Calculated properties

CrCl₂F [No. 71]
functional: r2SCAN+U+rVV10 shifted to the HSE06 gap
onset of direct absorption at 1 per μm: 4.08 eV
calculated onset above band gap: 0.35 eV
onset of direct absorption at 10 per μm: 4.43 eV
direct absorption at 589 nm: 0.00 per μm
efficiency of an ideal solar cell 0.5 μm thick by direct absorption: 0.0 %

BiIn2GaS6 [P21/m]
functional: r2SCAN+rVV10 shifted to the HSE06 gap
onset of direct absorption at 1 per μm: 2.98 eV
calculated onset above band gap: 0.26 eV
onset of direct absorption at 10 per μm: 3.24 eV
direct absorption at 589 nm: 0.00 per μm
efficiency of an ideal solar cell 0.5 μm thick by direct absorption: 5.1 %

thallium holmium cobalt chloride TlHoCoCl₆ [No. 149]
functional: r2SCAN+U+rVV10 shifted to the HSE06 gap
remark: 4f levels left out
onset of direct absorption at 1 per μm: 4.60 eV
calculated onset above band gap: 0.76 eV
onset of direct absorption at 10 per μm: 5.70 eV
direct absorption at 589 nm: 0.00 per μm
efficiency of an ideal solar cell 0.5 μm thick by direct absorption: 0.0 %

francium thorium fluoride Fr₂ThF₆ [No. 71]
functional: r2SCAN shifted to the HSE06 gap
onset of direct absorption at 1 per μm: 8.45 eV
calculated onset above band gap: 0.52 eV
onset of direct absorption at 10 per μm: 9.06 eV
direct absorption at 589 nm: 0.00 per μm
efficiency of an ideal solar cell 0.5 μm thick by direct absorption: 0.0 %

KAlS4 [P-1]
functional: r2SCAN+rVV10 shifted to the HSE06 gap
onset of direct absorption at 1 per μm: 3.07 eV
calculated onset above band gap: 0.28 eV
onset of direct absorption at 10 per μm: 3.75 eV
direct absorption at 589 nm: 0.00 per μm
efficiency of an ideal solar cell 0.5 μm thick by direct absorption: 3.5 %

indium tantalum oxide InTaO₄ [No. 65]
functional: r2SCAN shifted to the HSE06 gap
onset of direct absorption at 1 per μm: 4.85 eV
calculated onset above band gap: 0.70 eV
onset of direct absorption at 10 per μm: 5.84 eV
direct absorption at 589 nm: 0.00 per μm
efficiency of an ideal solar cell 0.5 μm thick by direct absorption: 0.0 %

europium magnesium fluoride EuMgF₄ [No. 63]
functional: r2SCAN shifted to the HSE06 gap
onset of direct absorption at 1 per μm: 4.35 eV
calculated onset above band gap: 1.20 eV
onset of direct absorption at 10 per μm: 5.15 eV
direct absorption at 589 nm: 0.00 per μm
efficiency of an ideal solar cell 0.5 μm thick by direct absorption: 0.4 %

C8H12N2O6 [P21]
functional: r2SCAN+rVV10 shifted to the HSE06 gap
onset of direct absorption at 1 per μm: 5.97 eV
calculated onset above band gap: 0.08 eV
onset of direct absorption at 10 per μm: 6.30 eV
direct absorption at 589 nm: 0.00 per μm
efficiency of an ideal solar cell 0.5 μm thick by direct absorption: 0.0 %

KHf2(AsO4)3 [R-3c]
functional: r2SCAN shifted to the HSE06 gap
onset of direct absorption at 1 per μm: 7.00 eV
calculated onset above band gap: 0.71 eV
onset of direct absorption at 10 per μm: 7.24 eV
direct absorption at 589 nm: 0.00 per μm
efficiency of an ideal solar cell 0.5 μm thick by direct absorption: 0.0 %

cesium nickel bromide CsNiBr₃ [No. 194]
functional: r2SCAN+U+rVV10 shifted to the HSE06 gap
onset of direct absorption at 1 per μm: 3.79 eV
calculated onset above band gap: 0.11 eV
onset of direct absorption at 10 per μm: 4.08 eV
direct absorption at 589 nm: 0.00 per μm
efficiency of an ideal solar cell 0.5 μm thick by direct absorption: 0.3 %

KVO2(SeO4)·3H2O [P21]
functional: r2SCAN shifted to the HSE06 gap
onset of direct absorption at 1 per μm: 4.97 eV
calculated onset above band gap: 0.37 eV
onset of direct absorption at 10 per μm: 5.46 eV
direct absorption at 589 nm: 0.00 per μm
efficiency of an ideal solar cell 0.5 μm thick by direct absorption: 0.0 %

Cs2WO4 [C2/m]
functional: r2SCAN shifted to the HSE06 gap
onset of direct absorption at 1 per μm: 6.64 eV
calculated onset above band gap: 0.34 eV
onset of direct absorption at 10 per μm: 6.74 eV
direct absorption at 589 nm: 0.00 per μm
efficiency of an ideal solar cell 0.5 μm thick by direct absorption: 0.0 %

C2H8AsNO3 [P21]
functional: r2SCAN+rVV10 shifted to the HSE06 gap
onset of direct absorption at 1 per μm: 5.35 eV
calculated onset above band gap: 0.02 eV
onset of direct absorption at 10 per μm: 5.99 eV
direct absorption at 589 nm: 0.00 per μm
efficiency of an ideal solar cell 0.5 μm thick by direct absorption: 0.0 %

BiGa2Al(BO3)4 [C2]
functional: r2SCAN shifted to the HSE06 gap + SOC
onset of direct absorption at 1 per μm: 4.40 eV
calculated onset above band gap: 0.01 eV
onset of direct absorption at 10 per μm: 4.54 eV
direct absorption at 589 nm: 0.00 per μm
efficiency of an ideal solar cell 0.5 μm thick by direct absorption: 0.0 %

potassium thallium molybdenum oxide KTl₃Mo₂O₈ [No. 164]
functional: r2SCAN shifted to the HSE06 gap
onset of direct absorption at 1 per μm: 4.59 eV
calculated onset above band gap: 0.23 eV
onset of direct absorption at 10 per μm: 4.99 eV
direct absorption at 589 nm: 0.00 per μm
efficiency of an ideal solar cell 0.5 μm thick by direct absorption: 0.0 %

phenacite-type Li₂MoO₄
functional: r2SCAN shifted to the HSE06 gap
onset of direct absorption at 1 per μm: 5.99 eV
calculated onset above band gap: 0.05 eV
onset of direct absorption at 10 per μm: 6.07 eV
direct absorption at 589 nm: 0.00 per μm
efficiency of an ideal solar cell 0.5 μm thick by direct absorption: 0.0 %

CaIrF5 [C2/c]
functional: r2SCAN shifted to the HSE06 gap
onset of direct absorption at 1 per μm: 4.04 eV
calculated onset above band gap: 0.90 eV
onset of direct absorption at 10 per μm: 4.17 eV
direct absorption at 589 nm: 0.00 per μm
efficiency of an ideal solar cell 0.5 μm thick by direct absorption: 0.1 %

sodium terbium sulfide NaTbS₂ [No. 166]
functional: r2SCAN shifted to the HSE06 gap
remark: 4f levels left out
onset of direct absorption at 1 per μm: 4.03 eV
calculated onset above band gap: 0.85 eV
onset of direct absorption at 10 per μm: 4.07 eV
direct absorption at 589 nm: 0.00 per μm
efficiency of an ideal solar cell 0.5 μm thick by direct absorption: 0.0 %

thallium beryllium chloride TlBeCl₃ [No. 12]
functional: r2SCAN shifted to the HSE06 gap + SOC
onset of direct absorption at 1 per μm: 4.94 eV
calculated onset above band gap: 0.39 eV
onset of direct absorption at 10 per μm: 5.26 eV
direct absorption at 589 nm: 0.00 per μm
efficiency of an ideal solar cell 0.5 μm thick by direct absorption: 0.0 %

BaNdCuO₂(BO₃) [No. 100]
functional: r2SCAN shifted to the HSE06 gap
remark: 4f levels left out
onset of direct absorption at 1 per μm: 3.65 eV
calculated onset above band gap: 0.81 eV
onset of direct absorption at 10 per μm: 3.67 eV
direct absorption at 589 nm: 0.00 per μm
efficiency of an ideal solar cell 0.5 μm thick by direct absorption: 0.5 %

C₁₀H₁₈MgN₁₂O₆ [No. 2]
functional: r2SCAN+rVV10 shifted to the HSE06 gap
onset of direct absorption at 1 per μm: 4.19 eV
calculated onset above band gap: 0.08 eV
onset of direct absorption at 10 per μm: 4.29 eV
direct absorption at 589 nm: 0.00 per μm
efficiency of an ideal solar cell 0.5 μm thick by direct absorption: 0.0 %

Na₂Zn₂(C₂O₄)₃·2H₂O [No. 14]
functional: r2SCAN+rVV10 shifted to the HSE06 gap
onset of direct absorption at 1 per μm: 5.43 eV
calculated onset above band gap: 0.15 eV
onset of direct absorption at 10 per μm: 6.72 eV
direct absorption at 589 nm: 0.00 per μm
efficiency of an ideal solar cell 0.5 μm thick by direct absorption: 0.0 %

K₂Cu₃Ge₅O₁₄ [No. 2]
functional: r2SCAN shifted to the HSE06 gap
onset of direct absorption at 1 per μm: 3.76 eV
calculated onset above band gap: 0.01 eV
onset of direct absorption at 10 per μm: 4.09 eV
direct absorption at 589 nm: 0.00 per μm
efficiency of an ideal solar cell 0.5 μm thick by direct absorption: 0.4 %

BaCoCm2O5 [Immm]
functional: r2SCAN+U shifted to the HSE06 gap
onset of direct absorption at 1 per μm: 3.49 eV
calculated onset above band gap: 0.43 eV
onset of direct absorption at 10 per μm: 4.20 eV
direct absorption at 589 nm: 0.00 per μm
efficiency of an ideal solar cell 0.5 μm thick by direct absorption: 1.4 %

CsNd(SeO3)2 [C2/c]
functional: r2SCAN shifted to the HSE06 gap
remark: 4f levels left out
onset of direct absorption at 1 per μm: 5.58 eV
calculated onset above band gap: 0.14 eV
onset of direct absorption at 10 per μm: 5.64 eV
direct absorption at 589 nm: 0.00 per μm
efficiency of an ideal solar cell 0.5 μm thick by direct absorption: 0.0 %

KPbYBr6 [P-31c]
functional: r2SCAN shifted to the HSE06 gap + SOC
onset of direct absorption at 1 per μm: 4.25 eV
calculated onset above band gap: 0.13 eV
onset of direct absorption at 10 per μm: 4.25 eV
direct absorption at 589 nm: 0.00 per μm
efficiency of an ideal solar cell 0.5 μm thick by direct absorption: 0.0 %

NaB(OH)₄ [No. 14]
functional: r2SCAN+rVV10 shifted to the HSE06 gap
onset of direct absorption at 1 per μm: 7.54 eV
calculated onset above band gap: 0.39 eV
onset of direct absorption at 10 per μm: 8.23 eV
direct absorption at 589 nm: 0.00 per μm
efficiency of an ideal solar cell 0.5 μm thick by direct absorption: 0.0 %

lanthanum lutetium oxide LaLuO₃ [No. 148]
functional: r2SCAN shifted to the HSE06 gap
onset of direct absorption at 1 per μm: 5.82 eV
calculated onset above band gap: 0.45 eV
onset of direct absorption at 10 per μm: 6.11 eV
direct absorption at 589 nm: 0.00 per μm
efficiency of an ideal solar cell 0.5 μm thick by direct absorption: 0.0 %

Ge5F12 [P21/c]
functional: r2SCAN shifted to the HSE06 gap
onset of direct absorption at 1 per μm: 5.89 eV
calculated onset above band gap: 0.06 eV
onset of direct absorption at 10 per μm: 5.98 eV
direct absorption at 589 nm: 0.00 per μm
efficiency of an ideal solar cell 0.5 μm thick by direct absorption: 0.0 %

PbPt(PO₄)₂ [No. 12]
functional: r2SCAN shifted to the HSE06 gap
onset of direct absorption at 1 per μm: 3.47 eV
calculated onset above band gap: 0.18 eV
onset of direct absorption at 10 per μm: 4.56 eV
direct absorption at 589 nm: 0.00 per μm
efficiency of an ideal solar cell 0.5 μm thick by direct absorption: 1.1 %

ordered Sr₀.₅Ca₀.₅CdF₄ [No. 119]
functional: r2SCAN shifted to the HSE06 gap
onset of direct absorption at 1 per μm: 7.09 eV
calculated onset above band gap: 0.61 eV
onset of direct absorption at 10 per μm: 7.45 eV
direct absorption at 589 nm: 0.00 per μm
efficiency of an ideal solar cell 0.5 μm thick by direct absorption: 0.0 %

gadolinium thulium chloride GdTmCl₆ [No. 5]
functional: r2SCAN+rVV10 shifted to the HSE06 gap
remark: 4f levels left out
onset of direct absorption at 1 per μm: 6.09 eV
calculated onset above band gap: 0.29 eV
onset of direct absorption at 10 per μm: 7.12 eV
direct absorption at 589 nm: 0.00 per μm
efficiency of an ideal solar cell 0.5 μm thick by direct absorption: 0.0 %